Computed values

Q: What does r2SCAN+rVV10 give for Ga2BiP in I-42d?
A: The r2SCAN-BTE phonon thermal conductivity at 300 K, maximised over all directions is 13.10 W/m·K.